wet-etch step in which aqueous OH⁻ breaks the Si-N bond of the SiCN cluster model Si(NH2)3-NHSi(CH3)3, 3 additional explicit H₂O, etchant at 1 mol L⁻¹, associative reaction path by ωB97M-V/SMD//B3LYP-D4 (remark: this method missed its lab check; in ωB97M-V/SMD it lies below a neighboring minimum, so is no barrier from that side) → ΔG(separated reactants → Si-N cleavage TS3) at 25 °C 47.6 kJ/mol
reaction of the F⁻ anion with the silicon nitride model compound Si(OH)3-NH2 to break the Si–N bond under aqueous conditions, 1 further explicit water, etchant at 1 mol/L, associative path by ωB97M-V/SMD//B3LYP-D4 (remark: this method missed its lab check; in ωB97M-V/SMD it lies below a neighboring minimum, so is no barrier from that side; with so few waters the separated reactants lie too high, so the etchant seems too reactive) → ΔG‡ for H transfer via TS3 measured from the separated reactants at 25 °C 3.3 kJ/mol
aqueous-phase reaction of HF and CH3COOH with the silicon cluster model Si(SiH3)F2-SiH3 that breaks the Si–Si bond, associative reaction path, 1 M etchant as a preformed complex, 3 added explicit waters by ωB97M-V/SMD//B3LYP-D4 (remark: this method missed its lab check; in ωB97M-V/SMD it lies below a neighboring minimum, so is no barrier from that side) → ΔG(separated reactants → TS3) at 25 °C with 2 H transfers in TS3 64.4 kJ/mol
SiF3-OSi(OH)3 + HF2⁻ + NH4⁺ reaction (aqueous, Si-O cleavage, SiO2 cluster model), associative reaction path, 1 M etchant as a preformed complex, 3 added explicit waters by ωB97M-V/C-PCM//B3LYP-D4 (remark: this method missed its lab check; in ωB97M-V/SMD it lies below a neighboring minimum, so is no barrier from that side) → ΔG‡ for H transfer via TS3 measured from the separated reactants at 25 °C -22.5 kJ/mol
Ge-Cl cleavage by HF(aq) in Ge(OH)3-Cl, 3 additional explicit H₂O, etchant at 1 mol L⁻¹, associative reaction path by r²SCAN-D4/SMD//B3LYP-D4 (remark: this method missed its lab check; in ωB97M-V/SMD it lies below a neighboring minimum, so is no barrier from that side) → free energy of the third transition state (Ge-Cl bond breaking with hydrogen transfer) with respect to the isolated reactants at 25 °C 6.9 kJ/mol
Ga–P bond cleavage in Ga(OH)2(H2O)-PH2 (a cluster model of GaP) by HF in aqueous solution, pathway with the entering group first bound to the metal, at 1 M etchant with 4 more explicit waters by PBE0-D3(BJ)/SMD//B3LYP-D4 (remark: this method missed its lab check; in ωB97M-V/SMD it lies below a neighboring minimum, so is no barrier from that side; includes the metal's uptake of water; the metal may hold too few waters) → ΔG(separated reactants → Ga-P cleavage TS3) at 25 °C -14.2 kJ/mol
the aqueous cleavage of the Si-N bond of Si(NH2)2(OH)-NHSiH3 (a cluster model of silicon nitride) by HF with HCl, 3 further explicit waters, etchant at 1 mol/L, its parts already together, associative path by LC-ωPBE-D3(BJ)/SMD//B3LYP-D4 (remark: this method missed its lab check; in ωB97M-V/SMD it lies below a neighboring minimum, so is no barrier from that side) → ΔG‡ for H transfer via TS3 measured from the separated reactants at 25 °C -80.0 kJ/mol
aqueous Si–N bond cleavage in Si(NHSiH3)3-NH2 (Si3N4 cluster model) by H2O with the assistance of H2SO4, associative reaction path, 1 M etchant as a preformed complex, 3 added explicit waters by r²SCAN-D4/SMD//B3LYP-D4 (remark: this method missed its lab check; in ωB97M-V/SMD it lies below a neighboring minimum, so is no barrier from that side) → ΔG‡ for H transfer via TS3 measured from the separated reactants at 25 °C -16.7 kJ/mol
Si–O bond cleavage in SiF3-OSi(OH)3 (a cluster model of SiO2) by H2SO4 in aqueous solution, associative reaction path, 1 M etchant as a preformed complex, 3 added explicit waters by ωB97M-V/C-PCM//B3LYP-D4 (remark: this method missed its lab check; in ωB97M-V/SMD it lies below a neighboring minimum, so is no barrier from that side) → ΔG‡ for H transfer via TS3 measured from the separated reactants at 25 °C 51.5 kJ/mol
wet-etch step in which aqueous HF2⁻ breaks the Si-Sn bond of the SiGeSn cluster model SiH2(OH)-SnH3, adduct-free direct pathway, 1 M etchant, 3 added explicit waters by ωB97M-V/SMD//B3LYP-D4 (remark: this method missed its lab check; in ωB97M-V/SMD it lies below a neighboring minimum, so is no barrier from that side) → ΔG‡ for H transfer via TS3 measured from the separated reactants at 25 °C -12.1 kJ/mol
Si-O bond breaking by HF2⁻ in the water-solvated Si(CH3)(OH)2-OH cluster model of a low-permittivity organosilicate, 3 additional explicit H₂O, etchant at 1 mol L⁻¹, associative reaction path by LC-ωPBE-D3(BJ)/SMD//B3LYP-D4 (remark: this method missed its lab check) → ΔG(separated reactants → Si-O cleavage TS3) at 25 °C 48.9 kJ/mol, product-complex free energy at 25 °C, referenced to the free reactants 9.6 kJ/mol
Sn-O bond breaking (Sn-oxo resist model cluster: Sn(OH)3-OSn(OH)2CH3, reagent: HF, solvent: water), pathway with the entering group first bound to the metal, at 1 M etchant with 3 more explicit waters by ωB97M-V/SMD//B3LYP-D4 (remark: this method missed its lab check; in ωB97M-V/SMD it lies below a neighboring minimum, so is no barrier from that side; includes the metal's uptake of water; the metal may hold too few waters; forms with a further bridge, which can be much lower, were left out) → ΔG(separated reactants → Sn-O cleavage TS3) at 25 °C -38.3 kJ/mol